Calculated properties

BaSr, (10-10) film, about 11 Å thick; rMS-RPBEl; vacuum work function 2.3 eV